DFT results

DFT (r2SCAN) run on MgRh2P (Pnma, No. 62) finished: reaction energy ΔE_r for decomposition yielding solid Mg = 0.61 eV per Mg atom, weight loss as magnesium in the first decomposition step = 9.3 %
AFQMC on cohesion (with the RPA's size correction) run on ordered Mg0.5Cd0.5O (R-3m, No. 166) finished: E_coh (AFQMC) = 4.13 eV/atom, relative correlation contribution to the cohesive energy = 40 %
DFT (r2SCAN) run on Li3Ca2SbO6 (C2/m) finished: volume = 11.3 A^3/atom
DFT (r2SCAN) run on Sr2La2MgMnO8 (Pmm2, No. 25) finished: formation enthalpy = -3.15 eV/atom